Computed values

compound  symmetry  system  functional  remark  result
P42/nmc-phase ZrO2 whose cation sites are 6.25% Nd and whose O sites are 1.56% vacant, the vacancies compensating the dopant  -  relaxed lattice parameters and positions (zero stress), one Zr30Nd2O63 SQS, no configurational averaging  HSE06 on r2SCAN+rVV10 geometries  not checked against measurements; 4f levels left out  calculated band gap (counting any defect levels) 5.57 eV
bare Cu(111)  -  reaction [C4H6O2]H* + RuO4 → [C4H6O2]ORuO2(OH)* at a full inhibitor layer of butanoic acid (bound by nPrCOOH → C4H7O2* + ½ H2; 6.1 per nm²), 1.48 nm² cell  r2SCAN+rVV10  an unconfirmed saddle  reacting H-O distance at the transition state 1.09 Å; reacting C-O distance at the transition state 2.27 Å; reacting C-H distance at the transition state 1.53 Å
Nb4 cluster on Ru(0001)  -  most stable structure located, not reacted with the substrate  GGA-PBEsol  the same calculation in r2SCAN+rVV10 missed its lab check; the program warned about an electronic state  binding energy per atom against free atoms (positive if bound) 7.53 eV
polar Pca2₁ phase of Hf0.5Zr0.5O2 with 18.8 cat.% Y and compensating vacancies on 4.69% of O sites  -  relaxed lattice parameters and positions (zero stress), one Hf13Zr13Y6O61 SQS, no configurational averaging  r²SCAN  not checked against measurements; the polar phase is strongly distorted; a more distorted form of the stress-free polar phase is lower  Hill bulk modulus 197 GPa; Hill shear modulus 88 GPa
silanol-terminated SiO2 (α-cristobalite, (101) face) with 4.9 single ≡Si–OH sites per nm²  -  Cl atom (in Cl4H2NSi2; bonded to Si; Cl-Si 2.05 Å) of the adsorbed product of the step O-Si(SiCl3)Cl2* + NH3 → O-Si(SiCl3)Cl(NH2)* + HCl (earlier: Si2Cl6 binds at O-H and loses Cl as HCl; SiCl3 = trichlorosilyl), adsorption density 0.61 nm⁻²  r2SCAN on r2SCAN+rVV10 geometries  the product may have lower forms  Bader charge of Cl (ground state) -0.75 e; Bader charge of Cl (with the core hole, counting its charge) 0.02 e; adsorbate's gain of Bader electrons with the core hole (which overstates the charge transfer) 0.09
wurtzite AlN with Sr on 4.17% of the cation sites and Hf on 4.17% of the cation sites  -  stress-free, one quasi-random Al44Sr2Hf2N48 cell  GGA-PBEsol  the same calculation in r2SCAN+rVV10 missed its lab check  optical permittivity perpendicular to c 4.84; optical permittivity along c 5.07
reaction of adsorbed HI with adsorbed O to give adsorbed OH and adsorbed I on the Si-terminated (112) surface of tetragonal WSi2  -  -  r2SCAN+rVV10//rev-vdW-DF2  not checked against measurements; the surface itself rearranges  reaction energy (each species adsorbed separately) -1.86 eV
gas-phase ion-pair formation e⁻ + Ru(acac)(CO)2 → Ru(acac)(CO)⁻ + CO⁺ + e⁻  -  acac: acetylacetonato  ωB97M-V//ωB97X-D3(BJ)  not checked against measurements; a ground state's spin is unsure  thermochemical threshold energy at 0 K 15.22 eV
the reaction IrF6* → IrF5* + F* on Ir(111) precovered with 11.6 Al per nm²  -  1.03 nm² cell  r2SCAN+rVV10//rev-vdW-DF2  the same calculation in rev-vdW-DF2 missed its lab check on clean surfaces' barriers; the surface itself rearranges; an adsorbed state may be short-lived; it may split as it lands; the search may have missed a lower arrangement of the layer; no saddle was found on the path; further bonds break past the saddle  energy of the proposed path's top above the adsorbed reactant 0.00 eV
rutile-based superlattice of TiO2 and HfO2 layered parallel to the (001) plane  -  1 and 1 cation planes in turn, stress-free, space group Cmm2, the ideal rutile cell's axes a ≤ b  r2SCAN+rVV10  not checked against measurements; the cell is polar, so this may be a frozen ferroelectric's response; undoped rutile TiO2 comes out much too soft  ionic polarization from formal charges 20.5 μC/cm²
F/NH-terminated β-Si3N4(0001) (6.0 F/nm², 6.0 NH/nm²)  -  etch step (*N)2(*NH)SiF + H2O(g) → (*N)2SiF(OH)···*NH2 (H2O adding across the Si-N back bond (to *NH)), cell area 1.50 nm²  transition-state theory on HSE06-D3(BJ)//r2SCAN+rVV10 with a CCSD(T) cluster correction  r2SCAN+rVV10 missed its lab check on barriers  log10 of the rate of crossing the barrier in s⁻¹ (from the gas at 1 Torr, per free site, 25 °C) -22.9; log10 of the rate of crossing the barrier in s⁻¹ (from the gas at 1 Torr, per free site, 250 °C) -12.4; log10 of the rate of crossing the barrier in s⁻¹ (from the gas at 1 Torr, per free site, 600 °C) -6.6; log10 of the rate constant of crossing the barrier in s⁻¹ (from the adsorbed state, 25 °C) -18.7; log10 of the rate constant of crossing the barrier in s⁻¹ (from the adsorbed state, 250 °C) -6.1; log10 of the rate constant of crossing the barrier in s⁻¹ (from the adsorbed state, 600 °C) 0.6
H-terminated Si(110) (apart from the reaction site)  -  band of the wag of SiH2 bonded to two Si (one mode per cell) at the reacting site after the step Si2H6(g) → Si2H5* + H* (at two bonded surface atoms (bare Si and bare Si)), 1.3 nm² surface cell  GGA-PBEsol  not checked against measurements; the product may have lower forms  infrared intensity (per cell, field normal to the surface) 48 km/mol
amorphous form of InGaZnO4  -  In atom (bonded to 4 O; to 5 O without the defect; 2.75 Å from the defect) at an O vacancy (charge +2; the missing O was bonded to 2 In, 1 Ga and 1 Zn; nearest metals Zn at 2.5 Å, In at 2.5 Å, Ga at 2.7 Å, In at 2.8 Å and Zn at 3.1 Å)  r²SCAN  not checked against measurements; a learned potential made the glass; without the cell's charged background, about 0.2 eV higher per unit of positive charge; with the core hole its sign may differ  initial-state In 1s binding-energy shift (relative to its element's mean in the defect-free film) -0.22 eV; initial-state In 1s binding-energy shift (relative to the same atom without the defect) 0.01 eV
beta-Ga2O3  -  substitutional chromium on the gallium site (CrGa), Ga site, CN = 6 (O), d_avg = 2.00 Å, M = 1 μB (q = +2), 2 μB (q = +1), metastable at q = +2  HISS  may be a broken-symmetry spin state; such values missed their lab check  relaxation energy (charge +2, from the geometry of charge +1) 1.16 eV; Huang Rhys factor (charge +2, from the geometry of charge +1) 32; effective phonon energy (charge +2, along the +2/+1 configuration coordinate) 31 meV; relaxation energy (charge +1, from the geometry of charge +2) 1.57 eV; Huang Rhys factor (charge +1, from the geometry of charge +2) 39; effective phonon energy (charge +1, along the +2/+1 configuration coordinate) 36 meV
hydrogen-occupied oxygen vacancy (one H) in a-In-Ga-Zn-O, metal atomic ratio In:Ga:Zn = 1:4:1  -  avg. over sites  r²SCAN  a learned potential made the glass; not checked against measurements  lowest single-hop barrier (charge +1, from H on metal to a hydroxyl) 1.29 eV; lowest single-hop barrier (charge +1, H moves among the metals) 1.99 eV
amorphous MgSiO3 network  -  reaction Si-O + H2O → Si-OH + H-O of one molecule with one Si-O bond, one site chosen for a low-lying TS, bond length 1.55 Å, attacked Si neighbors: 4 O, leaving O neighbors: 1 Si + 1 Mg, Si–O–Mg angle: 151°  PBE0-D3(BJ) on r2SCAN+rVV10 geometries  barely checked against measurements; a learned potential made the glass; other bonds change too; probably about 0.2 eV too low, to judge by coupled cluster on molecules; the search is unsure in glasses with a metal; the attacked bond doesn't fully break  transition-state energy (relative to the free gas and the empty glass) -0.01 eV
B1 ScS  -  r2SCAN-optimized geometry  GGA-PBEsol  -  ballistic conductance per area (across the (001) plane) 0.795 ×10¹⁵ S/m²; ballistic conductance per area (across the (110) plane) 0.880 ×10¹⁵ S/m²; ballistic conductance per area (across the (111) plane) 0.918 ×10¹⁵ S/m²
hydroxylated m-HfO2(001) (7.6 μ-OH per nm²)  -  band of the O-H stretch of hydrogen-bonded OH bonded to two Hf (2 modes per cell) at the reacting site before the step O-H* + SiMe3(NMe2) → O-SiMe3* + HNMe2, 1.1 nm² surface cell  GGA-PBEsol  -  mean length of the stretching bonds 1.002 Å
*CH2NH → *CHNH + *H over Ni(111)  -  -  harmonic transition-state theory on RPBE//rev-vdW-DF2  -  log10 of the forward rate constant in s⁻¹ (200 °C) 10.6; log10 of the forward rate constant in s⁻¹ (300 °C) 11.0; log10 of the forward rate constant in s⁻¹ (400 °C) 11.4; log10 of the backward rate constant in s⁻¹ (300 °C, per site at unit coverages) 7.5; log10 of the reaction probability per collision from the gas (300 °C) -3.3
gaseous VO2Cl  -  name: chlorodioxovanadium  ωB97X-D3(BJ)  -  zero-point energy 0.212 eV
wurtzite ZnO  P6_3mc  interstitial potassium atom (K_i)  DD-RSH-CAM  -  distance from the K atom to its nearest neighbour, O (charge +1) 2.27 Å
Mo(321) (stepped surface) with W on one top-plane Mo site  -  -  rev-vdW-DF2  this method missed its lab check on pure metals  substitution energy (W taken from solid W, Mo returned to solid Mo) 0.31 eV; segregation energy (from the like site 4.0 Å deep, negative if this site is favored) 0.31 eV
amorphous phase of In-Ga-Zn-O with 4:2:3 cation stoichiometry  -  In atom (bonded to 6 O at 2.10 to 2.32 Å) (the higher in coupling of 2 such), pristine structure from quench run 5  r2SCAN with semicore states  such values missed their lab check, which had only other elements; a learned potential made the glass  quadrupole coupling C_Q of ¹¹⁵In -168 MHz
SiCl3I_ad → SiCl3_ad + I_ad on IrSi (011) (Si-terminated, axes b < a < c)  -  -  optB88-vdW//rev-vdW-DF2  the same calculation in rev-vdW-DF2 missed its lab check  activation barrier from the adsorbed reactant 0.32 eV; energy of the transition state relative to the gas-phase reactant -0.38 eV